Simulation summary

Within DFT-r2SCAN, MgIr2In [Fm-3m] is found to have a formation energy of -0.33 eV/atom. CTGS (Ca3Ga3TaSi2O14) was studied in DFT-r2SCAN, where its formation energy equals -2.91 eV/atom.